{"compound": "Pb2HfTiO6", "space_group": "Pmm2", "method": "PBEsol+U", "calculated energy gap [eV]": 2.34}